We ran r2SCAN meta-GGA on Ga3 Pt2 (space group P-3m1, #164) and found that its formation energy from the elements is -0.6 eV per atom.